RPBE on r2SCAN+rVV10 geometries gives ferroelectric t-PbTiO$_3$(001) (P4mm) between (001)-oriented chromium plates with no voltage across them (16 cation planes thick, ending in TiO2 below and PbO above, bcc Cr strained to fit the film, abrupt single-domain model, at the top electrode) (remark: the same calculation in r2SCAN+rVV10 missed its lab check; carriers spilled into the film in r2SCAN+rVV10, so barriers and fields reflect a pinned band edge, not the interface; sensitive to the k-mesh; includes any change in the interface's bonding) a ferroelectric modulation of the electron barrier height (polarisation away from minus towards the electrode) of 0.04 eV.

r2SCAN+rVV10 gives the reaction O-H* + Hf(NEtMe)4 → O-Hf(NEtMe)3* + HNEtMe (first ligand exchange) on hydroxylated β-Ga$_2$O$_3$(010) with a terminal-OH coverage of 5.8 per nm² and a bridging-OH coverage of 5.8 per nm² (1.37 nm² cell) (remark: this method missed its lab check on barriers; a barrierless path may exist; a lower path may exist; the path ends above the lowest product, and the step's own rise may be far lower) an overall kinetic barrier for reaction and desorption (largest cumulative climb between any state and a later one) of 0.92 eV.

r2SCAN+rVV10//rev-vdW-DF2 gives the reaction Ni(tmeda)Cl2* → NiCl2* + tmeda* on Ni/Si-terminated NiSi(111) precovered with 5.2 Cl per nm² (1.54 nm² cell, tmeda: tetramethylethylenediamine) (remark: the same calculation in rev-vdW-DF2 missed its lab check on clean surfaces' barriers; the layer rearranges into a higher form than its reference, and a lower one may exist; the search may have missed a lower arrangement of the layer; the path may rise further; only an estimate, as no saddle converged; may be bound too weakly, as this method favours another spin; the top lies below the separated reactants or products) a forward activation barrier from the adsorbed reactant of -0.09 eV.

rev-vdW-DF2 gives CHOH on iridium(111) with a Me-amd precoverage of 2.5 per nm² (1.61 nm² cell, Me-amd: N,N'-dimethylacetamidinate) (remark: this method missed its lab check on clean surfaces) a formation energy relative to CH$_4$(g), H$_2$O(g) and H$_2$(g) of 1.12 eV.

r2SCAN on r2SCAN+rVV10 geometries predicts that a Cl atom (in Cl5W; bonded to W; Cl-W 2.34 Å) of reacted WCl6 (split into Cl5W (on Hf and O) and Cl (on Hf)) on bare, unpassivated (-111) surface of the monoclinic polymorph of HfO$_2$ (coverage 0.76 per nm²) (remark: other products may be lower) has an initial-state Bader charge of Cl (no core hole) of -0.50 e.

r2SCAN meta-GGA gives the $\mathrm{Vac_{Ge}}$-$\mathrm{As_{Ge}}$ associate in Ge (in its lowest form at each charge) an Ω$_{rel}$ at q = 0 of -16.3 Å³, a lowest (most negative or least positive) strain derivative of the formation energy among defect orientations, (001) biaxial tension, q = 0 of 68 meV/%, a maximum dE_f/dε over defect orientations for biaxial tensile strain in the (001) plane, charge state 0 of 148 meV/%, a strain sensitivity of the defect formation energy under [110] uniaxial tensile stress, signed minimum over orientations (q = 0) of -2 meV/% and a highest slope of formation energy vs. tensile strain among defect orientations, uniaxial stress along [110], charge 0 of 148 meV/%.

r2SCAN+rVV10 predicts that the reaction In(CH3)3(g) → In(CH3)2* + CH3* (dissociative adsorption; In(CH3)2 goes to the P atom and CH3 to the In atom) at two bonded surface atoms (bare In and bare P) on clean InP(111)A-(2×2) surface (1.80 nm² cell) has a zero-point vibrational energy (ZPVE) correction to the adsorption energy of the reactant before it reacts of 0.02 eV and a ZPE(product) − ZPE(separated reactants) of 0.05 eV.

a mean-field microkinetic model on rev-vdW-DF2 (worse than guessing on published processes) predicts that [CuCl]3 + Zn(C$_2$H$_5$)$_2$ thermal ALD of Cu on an Cu(111) substrate (doses: 10 Pa for 2 s then 100 Pa for 10 s, with 5 s purges) (remark: this model missed its lab check; growth may be false or begin too cold, as the functionals may put it too far downhill; self-limited growth; growth that counts as self-limited may still rise with the dose) has a net growth per cycle (GPC) of Cu at 200 °C of 26 atoms/nm², a net growth per cycle (GPC) of Cu at 300 °C of 7.2 atoms/nm² and a net growth per cycle (GPC) of Cu at 400 °C of 7.4 atoms/nm².

ωB97M-V//ωB97X-D3(BJ) predicts that the gas-phase dissociative ionization e⁻ + CoCp(CO)(CNMe) → CoCp(CNMe)⁺ + CO + 2 e⁻ (CNMe: methyl isocyanide) (remark: not checked against measurements; far from the other functionals; the double hybrid and the other functionals disagree) has a thermodynamic threshold (T = 0 K) of 7.08 eV.

HSE06 hybrid DFT gives interstitial O in a stack of amorphous HfO2 and amorphous SiO2 between TiN(001) electrodes with 1.7 more O per nm² (10.9 Å from the electrode's outer plane at interface 2 (with the amorphous SiO2) and 0.1 Å from the boundary between the oxides, in the amorphous HfO2, 8.6×10¹³ per cm²) (remark: one site in one model; the defect moves or rebonds away from this site) a defect charge q for the Fermi level at that of the electrode of -2 e, an electrons donated by the defect to the electrode (Bader) of -0.96, a shortest interatomic distance from the O atom to a bonded neighbor, Si of 1.660 Å and a net atomic charge of O from Bader analysis of -1.53 e.

rev-vdW-DF2 predicts that the band of the antisymmetric C-H stretch of CH3 bonded to C (the lower in wavenumber of 2 such; one mode per cell) at the reacting site after the step O-MoCl4* + BEt3 → O-MoEtCl3* + BEt2Cl (earlier: MoCl5 binds at O-H and loses Cl as HCl) on (101)-oriented alpha-cristobalite SiO$_2$ with 4.9 Q3 Si-OH surface sites per nm² (1.6 nm² cell) (remark: not checked against measurements; the product may have lower forms) has an IR intensity per cell with the field normal to the surface of 0.3 km/mol.

HSE06 hybrid DFT predicts that a $\mathrm{Pb_{Sb}}$ center in antimonselite (Sb$_2$Se$_3$) (on the 4c site with 6 Se neighbours at a mean 2.95 Å, with the pure elements as reservoirs) (remark: not checked against measurements) has a formation energy with the Fermi level at midgap of -0.48 eV, an energetically most favorable charge state, Fermi level halfway between VBM and CBM of -1 e, a formation energy E$_f$ of the defect with charge +1 for a Fermi level at the top of the valence band of -0.39 eV and a formation energy E$_f$ of the defect with charge -1 for a Fermi level at the top of the valence band of 0.24 eV.

HSE06 hybrid DFT predicts that Hf-site Ga near the a-HfO$_2$/a-InGa$_3$Zn$_2$O$_8$ interface (1.5 Å into the amorphous HfO2 from interface 2, at a site bonded to 6 O) (remark: one site in one model) has a total spin magnetic moment (q = +1) of 0.00 μB, a d$_{min}$ of the Ga atom (bond to O, q = +1) of 1.913 Å and a q$_{IAO}$(Ga), charge state +1 of 1.04 e.

LC-ωPBE-D3(BJ)/SMD//B3LYP-D4 predicts that the aqueous-phase H$_2$O$_2$ oxidation of the Si-Si bond in a Si(SiH$_3$)(SnH$_3$)(OH)-SiH$_3$ cluster representing SiGeSn (3 further explicit waters, etchant at 1 mol/L, multistep oxidation) (remark: this method missed its lab check) has an activation free energy at 25 °C (largest rise from the reactants or any earlier minimum) of 137.8 kJ mol⁻¹ and a lg(k/s⁻¹) per bond from Eyring theory at 25 °C and c(etchant) = 1 mol/L of -11.3.

r2SCAN meta-GGA gives a $\mathrm{Ag_{i}}$ center in cubic CaF$_2$ (Fm-3m) (in the lowest form on its migration path) (remark: not checked against measurements) an Ω$_{rel}$ at q = 0 of 24.6 Å³.

binary-encounter-Bethe (BEB) theory on Hartree-Fock orbitals with an ωB97M-V threshold gives gaseous SeO2F (name: fluorodioxoselenium) (remark: this method missed its lab check; its ionization threshold is unsure) a total electron-impact ionization cross section at the peak of 6.09 Å².

r2SCAN meta-GGA gives a $\mathrm{Ti_{Ni}}$ center in orthorhombic Ni$_2$Si (Pnma) (the lowest of the inequivalent sites) a Ti Bader charge of 1.39 e, a local magnetic moment on Ti of 0 μB, a trace of the relaxation volume tensor of 7.9 Å³, a d$_{min}$(Ti-Si) of 2.52 Å and a d$_{min}$(Ti-Ni) of 2.55 Å.

PBE0-D3(BJ)//ωB97X-D3(BJ) gives the product complex of the gas-phase protolysis RuCp2 + PH3 → Ru(PH2)Cp + CpH (singlet) (remark: not checked against measurements) an enthalpy at 298 K with respect to the infinitely separated reactants of 67.5 kJ mol⁻¹.

r2SCAN meta-GGA predicts that Mn on Ga's site next to a vacancy of N in wurtzite GaN (P63mc) (net spin 5 μB at charge 0 and 4 μB at charge -1) has an offset ΔQ of the potential energy curve minima for charge states 0 and -1 of 2.70 amu^½ Å and a maximum displacement of any atom between the q = 0 and q = -1 geometries of 0.20 Å.

HSE06 on r2SCAN geometries predicts that a Zn atom (bonded to 4 O; 3.70 Å from the defect) at an O vacancy holding one H (charge +1; as H on metal; the missing O was bonded to 1 In and 3 Zn; nearest metals Zn at 1.8 Å, In at 2.1 Å, Zn at 2.5 Å, Zn at 2.6 Å and Zn at 2.9 Å) in amorphous In-Zn oxide (In:Zn = 1:3) (remark: such values missed their lab check; a learned potential made the glass) has a nuclear quadrupole coupling constant C_Q of ⁶⁷Zn of -24.0 MHz.

HSE06 hybrid DFT gives a $\mathrm{Bi_{Si}}$ center in β-Si$_3$N$_4$ (charge 0, spin 1/2, about Cs symmetry) (remark: this charge is never the stable one) a summed spin population Σρ(Bi) of 0.21 electrons, a summed spin population Σρ(N) of 0.75 electrons and a summed spin population Σρ(Si) of 0.04 electrons.

r2SCAN ΔSCF predicts that an O atom (of a hydroxyl; neighbours In at 2.21 Å (which has 5 O), In at 2.30 Å (5 O), In at 2.37 Å (6 O); H at 0.988 Å; 0.99 Å from the defect) at interstitial H (charge -1; as a hydroxyl; nearest metals In at 2.3 Å, In at 2.6 Å, In at 2.7 Å, In at 2.9 Å and In at 3.0 Å) in a-In$_2$O$_3$ (remark: a learned potential made the glass; metals trap two of the electrons, and in HSE06 such forms are almost never as stable as charge +1; includes a lasting rearrangement of the glass; without the cell's charged background, about 0.2 eV higher per unit of positive charge) has a XPS chemical shift ΔE$_b$ of the O 1s level relative to its mean in the defect-free film of 1.27 eV.

DFT (PBEsol) predicts that the band of the rock of SiH2 bonded to N and O (one mode per cell) at the reacting site before the step O-H* + O-SiH2(NEt2)* → (O)2SiH2* + HNEt2 (earlier: SiH2(NEt2)2 binds at O-H and loses NEt2 as HNEt2) on amorphous InGaZnO$_4$ slab bearing 6.9 OH per square nanometer of surface (1.2 nm² cell) (remark: not checked against measurements; one small patch, and a learned potential made the glass) has an IR intensity per cell with the field normal to the surface of 13 km/mol.

r2SCAN+rVV10 predicts that a surface Ti atom (bonded to 5 N, and to Cl and W of the adsorbate; level with the adsorbate-free surface's top heavy atom) beside reacted WCl6 (split into Cl4W (on N and Ti) and 2 × Cl (on Ti)) on clean TiN(100) surface (coverage 0.86 per nm²) (remark: other products may be lower) has a minimum Ti–N bond length of 2.11 Å, a longest Ti–N bond length of 2.18 Å, a surface–adsorbate Ti–Cl bond length of 2.46 Å and a surface–adsorbate Ti–W bond length of 2.70 Å.